Task: estimate the r2SCAN result for the F_i-B_Ga associate in α-gallium(III) nitride (charge 0, C1 but nearly Cs symmetry, local vibrational mode: the 3rd highest of 7) (remark: may lie within the host's longitudinal optical band).
Answer: ¹¹B→¹⁰B isotope shift of the harmonic frequency for the defect's B atom 15.9 1/cm and change in harmonic vibrational frequency upon ¹⁵N labeling of one ¹⁴N located 1.63 Å from the B of the defect -6.4 1/cm